Task: estimate the SevenNet-l3i5 (machine-learned potential) result for PdY8 (#189).
Answer: elastic modulus C44 12.64 GPa, Voigt-Reuss-Hill Poisson ratio ν_VRH 0.372, polycrystalline longitudinal sound velocity 3.511 km s⁻¹, polycrystalline shear wave velocity 1.583 km s⁻¹ and elastic Debye temperature θD 170.2 K